MgTaPtAu intermetallic (No. 99), 3/3 superlattice by OFR2 -> formation energy -0.51 eV/atom
Pd2AlCu intermetallic (No. 123), 1/1 superlattice by SevenNet-0 (machine-learned potential) -> volume 13.9 Å³/atom
BaLa2Fe intermetallic (No. 160) by HSE06 hybrid DFT -> density of states within about 0.4 eV of the Fermi level 0.867 states/eV per atom
Y2Si3Ge3 (Amm2), 1 + 1 superlattice by DFT (PBEsol) -> density of states within about 0.4 eV of the Fermi level 0.326 states/eV per atom